Calculated properties

Gd2SnI2 (gadolinium tin iodide) (space group R-3m), temperature: 300 by r2SCAN+rVV10 (remark: without scattering by spins) → lattice thermal conductivity in r2SCAN with dispersion forces at 300 K in the best direction 4.9 W/(m K), mean lattice thermal conductivity with one isotope of each element at 300 K by the Boltzmann equation in r2SCAN 3.57 W/(m K), lattice thermal conductivity along a at 300 K by the Boltzmann equation in r2SCAN 4.90 W/(m K), lattice thermal conductivity along b at 300 K by the Boltzmann equation in r2SCAN 4.90 W/(m K), lattice thermal conductivity along c at 300 K by the Boltzmann equation in r2SCAN 0.80 W/(m K)
La5Sn2Bi2 (space group Cmce) by DFT-r2SCAN → mean ε2 of the transitions between bands from 800 to 2500 nm 16.4, mean absorption of a small sphere in water from 700 to 1350 nm 5.88 μm² per μm³, mean absorption of a small sphere in water from 400 to 700 nm 13.7 μm² per μm³
orthorhombic CaVO3, (120)-oriented surface by DFT-r2SCAN → work function 4.12 eV
TlBa2FeO5 (thallium barium iron oxide) (space group Cmc2_1), (021)-oriented surface by r2SCAN+U (remark: may be polar) → surface energy 0.86 J/m2
Cu2ZnSnS4 (copper zinc tin sulphide) (space group I-42m) by DFT-HSE06 → calculated band gap 1.26 eV
K2Cr4O13 (potassium tetrachromate) (space group Pc) by r2SCAN+U → energy of formation -1.75 eV/atom
stannite Cu2CdSiTe4 (space group I-42m) by an optimally tuned hybrid (PBE-based, with a spin-orbit correction) → calculated excess of the least direct gap over the band gap, by the optimally tuned hybrid 0.00 eV
PbGe(BO3)2 (space group R-3) by DFT-HSE06 → calculated band gap 5.44 eV